First-principles data

According to r2SCAN, a Ga atom (bonded to 4 O; 3.29 Å from the defect) at an O vacancy holding one H (charge -1; as H on metal; the missing O was bonded to 2 In, 1 Ga and 1 Zn; nearest metals In at 1.6 Å, In at 2.0 Å, Zn at 2.2 Å, Ga at 3.3 Å and Ga at 3.4 Å) in am-InGaZnO4 (remark: not checked against measurements; a learned potential made the glass; metals trap two of the electrons, and in HSE06 such forms are almost never as stable as charge +1; without the cell's charged background, about 0.2 eV higher per unit of positive charge; with the core hole its sign may differ) has an initial-state gallium 1s core-electron binding energy minus its mean value in the film without defects of -0.29 eV and a Ga 1s binding energy shift without final-state effects, relative to the same atom in the absence of the defect of -0.03 eV.